[rev-vdW-DF2] SiF3N(CH3)2* on NiSi(010) (Ni/Si termination, cell with b < a < c): nearest surface Si distance from adsorbate N = 2.17 Å, d_C–N of the adsorbed species = 1.50 Å, d_N–Si of the adsorbed species = 1.78 Å, maximum Si–F bond distance in the adsorbate = 1.59 Å